Calculated properties

DFT-PBE gives the (001) surface plane of MnP-type iridium monosilicide (6.3 Å thick layer) a surface energy of 2.07 J/m2.
DFT-PBE gives a substitutional Si impurity at the P site (Si_P) (site 1 of 3) in a sheet of germanium phosphide (site fraction 1/18) (remark: doubtful) an electron affinity of 5.34 eV.
DFT-r2SCAN predicts that a 2D slab of tungsten molybdenum selenide (WMoSe₄) [Pmma] (3-layer slab) has a hole mass (harmonic mean over directions) of 0.895 m_e.
DFT-r2SCAN predicts that C15 HfV₂ [Fd-3m] has a density of states within about 0.4 eV of the Fermi level of 2.164 states/eV per atom.
DFT-PBEsol gives Ga₅As₄Sb [Cm] a lattice constant a of 13.53 Å, a lattice constant b of 4.091 Å and a lattice constant c of 9.997 Å.
DFT-PBEsol predicts that the (001) surface of Mg2LaNi [Cmcm] (16.5 Å film) has a surface energy of 1.01 J/m2.
vdW-DF-C09 predicts that MgAl₂ intermetallic [P-3m1] has a density of states within about 0.2 eV of the Fermi level of 0.354 states/eV per atom and a mean Fermi velocity of 11.76 10⁵ m/s.
DFT-PBEsol predicts that a neutral Te-on-Li antisite in Li3BaGaTe4 [P-43m] (36-atom cell) has a net spin moment of the cell of 1 μB and a largest spin moment on one atom of 0.211 μB.
DFT-PBE predicts that the (101) surface of Co2B [I4/mcm] (4.8 Å film) (remark: doubtful: it includes the strain energy of another functional's geometry) has a surface energy of 2.90 J/m2.
DFT-PBE gives the (100) surface plane of titanium vanadium cobalt silicide (TiVCo₂Si₂) [Pmn2₁] (7.2 Å thick layer) a mean distance to the nearest neighbour of 2.310 Å, a distance between the film's outermost nuclei of 5.870 Å and a shortest distance between two atoms of 2.244 Å.
DFT-PBEsol gives the (11-20) surface plane of anti-CdCl2-type caesium oxide (6.2 Å thick layer) an electron affinity of 1.55 eV. When Cs2O (R-3m) is measured, the electron affinity is 0.6 eV.
DFT-PBE gives the (111) surface plane of alpha′-Ag₃In (9.6 Å thick layer) (remark: doubtful: it includes the strain energy of another functional's geometry) a surface energy of 0.52 J/m2.